First-principles data

Hf4MnRu5 [P4/mmm] | r2SCAN meta-GGA | Hf 5d electron count per atom (filled states) 2.9 | centre of gravity of the occupied Hf 5d states with respect to the Fermi energy -2.81 eV | Mn 3d electron count per atom (filled states) 5.4 | centre of gravity of the occupied Mn 3d states with respect to the Fermi energy -2.74 eV | Ru 4d electron count per atom (filled states) 7.4 | centre of gravity of the occupied Ru 4d states with respect to the Fermi energy -2.48 eV
Ga4RhSrGe2 [P4/mmm] | r2SCAN meta-GGA | Rh 4d electron count per atom (filled states) 8.4 | centre of gravity of the occupied Rh 4d states with respect to the Fermi energy -2.89 eV | Ga 4s electron count per atom (filled states) 1.1 | centre of gravity of the occupied Ga 4s states with respect to the Fermi energy -6.59 eV | Ga 4p electron count per atom (filled states) 2.0 | centre of gravity of the occupied Ga 4p states with respect to the Fermi energy -4.03 eV
Ag2Mg5Y [Immm] | r2SCAN meta-GGA | Y 4d electron count per atom (filled states) 2.4 | centre of gravity of the occupied Y 4d states with respect to the Fermi energy -1.35 eV | Ag 4d electron count per atom (filled states) 9.9 | centre of gravity of the occupied Ag 4d states with respect to the Fermi energy -5.30 eV
cadmium phosphate [P21/c] | r2SCAN meta-GGA | Cd 4d electron count per atom (filled states) 9.9 | mean energy of the filled cadmium 4d states measured from the valence band edge -6.41 eV | P 3p electron count per atom (filled states) 1.0 | mean energy of the filled phosphorus 3p states measured from the valence band edge -5.12 eV | O 2p electron count per atom (filled states) 5.1 | mean energy of the filled oxygen 2p states measured from the valence band edge -3.00 eV
Mn6SmGe6 [P6/mmm] | r2SCAN meta-GGA | Sm 5d electron count per atom (filled states) 2.6 | centre of gravity of the occupied Sm 5d states with respect to the Fermi energy -3.10 eV | Mn 3d electron count per atom (filled states) 5.9 | centre of gravity of the occupied Mn 3d states with respect to the Fermi energy -2.07 eV | Ge 4s electron count per atom (filled states) 1.4 | centre of gravity of the occupied Ge 4s states with respect to the Fermi energy -8.90 eV
GaHI4 [P-1] | r2SCAN+rVV10 | Ga 4s electron count per atom (filled states) 1.1 | mean energy of the filled gallium 4s states measured from the valence band edge -6.91 eV | Ga 4p electron count per atom (filled states) 1.8 | H 1s electron count per atom (filled states) 0.7 | mean energy of the filled hydrogen 1s states measured from the valence band edge -5.16 eV | I 5p electron count per atom (filled states) 5.1
AuCu2Sr8 [C2/m] | r2SCAN meta-GGA | Cu 3d electron count per atom (filled states) 9.9 | centre of gravity of the occupied Cu 3d states with respect to the Fermi energy -3.08 eV | Au 5d electron count per atom (filled states) 9.9 | centre of gravity of the occupied Au 5d states with respect to the Fermi energy -5.00 eV
Ni3Mn3As2P [P-62m] | r2SCAN meta-GGA | As 4p electron count per atom (filled states) 4.1 | centre of gravity of the occupied As 4p states with respect to the Fermi energy -4.78 eV | P 3p electron count per atom (filled states) 4.0 | centre of gravity of the occupied P 3p states with respect to the Fermi energy -5.39 eV
Pt3Ni3Sc2 [Pmmm] | r2SCAN meta-GGA | Sc 3d electron count per atom (filled states) 2.0 | centre of gravity of the occupied Sc 3d states with respect to the Fermi energy -2.89 eV | Ni 3d electron count per atom (filled states) 8.8 | centre of gravity of the occupied Ni 3d states with respect to the Fermi energy -1.69 eV | Pt 5d electron count per atom (filled states) 9.0 | centre of gravity of the occupied Pt 5d states with respect to the Fermi energy -3.63 eV
Al2ScLa2 [P4/mbm] | r2SCAN meta-GGA | Al 3p electron count per atom (filled states) 2.4 | centre of gravity of the occupied Al 3p states with respect to the Fermi energy -1.23 eV
Ru4EuB4 [I41/acd] | r2SCAN meta-GGA | Eu 5d electron count per atom (filled states) 1.9 | centre of gravity of the occupied Eu 5d states with respect to the Fermi energy -3.54 eV | Eu 4f electron count per atom (filled states) 6.6 | centre of gravity of the occupied Eu 4f states with respect to the Fermi energy -0.62 eV | Ru 4d electron count per atom (filled states) 7.2 | centre of gravity of the occupied Ru 4d states with respect to the Fermi energy -2.82 eV
RhGeTe [Pbca] | r2SCAN meta-GGA | Te 5s electron count per atom (filled states) 1.7 | mean energy of the filled tellurium 5s states measured from the valence band edge -11.53 eV | Te 5p electron count per atom (filled states) 4.0 | mean energy of the filled tellurium 5p states measured from the valence band edge -3.28 eV
BaSrAg [C2/m] | r2SCAN meta-GGA | Ba 5p electron count per atom (filled states) 6.0 | centre of gravity of the occupied Ba 5p states with respect to the Fermi energy -14.45 eV | Ag 4d electron count per atom (filled states) 9.9 | centre of gravity of the occupied Ag 4d states with respect to the Fermi energy -4.85 eV
AuNb3 [Cmmm] | r2SCAN meta-GGA | Nb 4d electron count per atom (filled states) 4.3 | centre of gravity of the occupied Nb 4d states with respect to the Fermi energy -1.79 eV | Au 5d electron count per atom (filled states) 9.6 | centre of gravity of the occupied Au 5d states with respect to the Fermi energy -5.19 eV
InTl2NaBr4 [P2/m] | r2SCAN+rVV10 | Br 4p electron count per atom (filled states) 5.4 | mean energy of the filled bromine 4p states measured from the valence band edge -3.12 eV
Pd5BaP3 [Cmcm] | r2SCAN meta-GGA | Ba 5p electron count per atom (filled states) 6.0 | centre of gravity of the occupied Ba 5p states with respect to the Fermi energy -13.63 eV | Pd 4d electron count per atom (filled states) 9.2 | centre of gravity of the occupied Pd 4d states with respect to the Fermi energy -3.60 eV | P 3p electron count per atom (filled states) 3.7 | centre of gravity of the occupied P 3p states with respect to the Fermi energy -4.34 eV
CsMgInAs2 [C2/m] | r2SCAN+rVV10 | Cs 5p electron count per atom (filled states) 6.0 | mean energy of the filled cesium 5p states measured from the valence band edge -8.87 eV | In 5s electron count per atom (filled states) 1.1 | mean energy of the filled indium 5s states measured from the valence band edge -5.67 eV | In 5p electron count per atom (filled states) 1.8 | As 4s electron count per atom (filled states) 1.7
Ba2AgSn [Fm-3m] | r2SCAN meta-GGA | Sn 5p electron count per atom (filled states) 4.0 | centre of gravity of the occupied Sn 5p states with respect to the Fermi energy -0.71 eV
PtNiLa2C [P4/mmm] | r2SCAN meta-GGA | La 5d electron count per atom (filled states) 2.0 | centre of gravity of the occupied La 5d states with respect to the Fermi energy -2.74 eV | La 4f electron count per atom (filled states) 0.2 | centre of gravity of the occupied La 4f states with respect to the Fermi energy -2.24 eV | Ni 3d electron count per atom (filled states) 8.6 | centre of gravity of the occupied Ni 3d states with respect to the Fermi energy -2.45 eV
Ga3Al [I4/mmm] | r2SCAN meta-GGA | Ga 4s electron count per atom (filled states) 1.2 | centre of gravity of the occupied Ga 4s states with respect to the Fermi energy -5.38 eV | Ga 4p electron count per atom (filled states) 1.9 | centre of gravity of the occupied Ga 4p states with respect to the Fermi energy -4.52 eV | Al 3p electron count per atom (filled states) 1.8 | centre of gravity of the occupied Al 3p states with respect to the Fermi energy -4.88 eV
HgRaBr4 [I41/amd] | r2SCAN+rVV10 | Hg 5d electron count per atom (filled states) 10 | mean energy of the filled mercury 5d states measured from the valence band edge -5.24 eV | Br 4p electron count per atom (filled states) 5.7 | mean energy of the filled bromine 4p states measured from the valence band edge -0.93 eV
Au2Ba3As4 [C2/m] | r2SCAN+rVV10 | As 4p electron count per atom (filled states) 4.2 | centre of gravity of the occupied As 4p states with respect to the Fermi energy -2.58 eV
InPd3P [P1] | r2SCAN meta-GGA | P 3p electron count per atom (filled states) 3.5 | centre of gravity of the occupied P 3p states with respect to the Fermi energy -4.65 eV
Pt3CrY2Ge4 [P-4m2] | r2SCAN meta-GGA | Ge 4s electron count per atom (filled states) 1.4 | centre of gravity of the occupied Ge 4s states with respect to the Fermi energy -9.30 eV | Ge 4p electron count per atom (filled states) 3.0 | centre of gravity of the occupied Ge 4p states with respect to the Fermi energy -3.88 eV
YAl2Si2 [P-3m1] | r2SCAN meta-GGA | Y 4d electron count per atom (filled states) 2.2 | centre of gravity of the occupied Y 4d states with respect to the Fermi energy -3.04 eV | Al 3p electron count per atom (filled states) 1.9 | centre of gravity of the occupied Al 3p states with respect to the Fermi energy -5.07 eV | Si 3p electron count per atom (filled states) 3.2 | centre of gravity of the occupied Si 3p states with respect to the Fermi energy -3.59 eV
TcK2I4Br2 [C2/m] | r2SCAN+rVV10 | K 3p electron count per atom (filled states) 6.0 | mean energy of the filled potassium 3p states measured from the valence band edge -13.13 eV | Tc 4d electron count per atom (filled states) 5.5 | mean energy of the filled technetium 4d states measured from the valence band edge -2.96 eV | I 5p electron count per atom (filled states) 5.4 | mean energy of the filled iodine 5p states measured from the valence band edge -1.69 eV
Sc3Hf5N8 [R-3m] | r2SCAN meta-GGA | Sc 3d electron count per atom (filled states) 1.6 | centre of gravity of the occupied Sc 3d states with respect to the Fermi energy -4.19 eV | Hf 5d electron count per atom (filled states) 2.3 | centre of gravity of the occupied Hf 5d states with respect to the Fermi energy -4.80 eV | N 2p electron count per atom (filled states) 4.2 | centre of gravity of the occupied N 2p states with respect to the Fermi energy -5.31 eV
Sr2GaWO6 [P21/c] | r2SCAN+U | O 2p electron count per atom (filled states) 5.1 | mean energy of the filled oxygen 2p states measured from the valence band edge -4.37 eV
Lu4Ca3O9 [R3] | r2SCAN meta-GGA | Lu 5d electron count per atom (filled states) 1.3 | mean energy of the filled lutetium 5d states measured from the valence band edge -2.46 eV | Lu 4f electron count per atom (filled states) 14 | mean energy of the filled lutetium 4f states measured from the valence band edge -1.57 eV | O 2p electron count per atom (filled states) 5.1 | mean energy of the filled oxygen 2p states measured from the valence band edge -1.87 eV
Hg(CF3SO3)2·2H2O [P-1] | r2SCAN+rVV10 | S 3p electron count per atom (filled states) 1.4 | mean energy of the filled sulfur 3p states measured from the valence band edge -5.68 eV | O 2p electron count per atom (filled states) 4.9 | mean energy of the filled oxygen 2p states measured from the valence band edge -3.02 eV | F 2p electron count per atom (filled states) 5.1 | mean energy of the filled fluorine 2p states measured from the valence band edge -4.94 eV
Ni8Ge2Si [C2/m] | r2SCAN meta-GGA | Si 3p electron count per atom (filled states) 3.1 | centre of gravity of the occupied Si 3p states with respect to the Fermi energy -4.84 eV
Tl2PbCuN6O12 [Fmmm] | r2SCAN+U | O 2p electron count per atom (filled states) 4.3 | mean energy of the filled oxygen 2p states measured from the valence band edge -4.84 eV